Calculated properties

La₃Au₂Ag₃ intermetallic in P31m, no. 157, Li_Au center, 1 in every 6 substituted | r2SCAN meta-GGA | lattice constant a: 7.560 Å | lattice constant c: 4.138 Å | mean distance from the doped site to its 9 nearest neighbours: 3.098 Å | change in volume per atom: 0.261 %